Calculated properties

crystal & system & method & remark & IE from the bulk valence band edge (P⁺ face) [eV] & bulk-based ionization potential (IP) of the negative polar face [eV] \\
\hline
unsupported 3-cation-layer (111) slab cleaved from ferroelectric o-HfO$_{2}$ (Pca21) & polar axis c, with 1 × (OH⁻ added on the positive face and H⁺ added on the negative face) per 45 Å² cell & r2SCAN+rVV10 & the same calculation in HSE06 missed its lab check; sensitive to the arrangement of H; the k-mesh can miss a band edge & 7.03 & 6.65 \\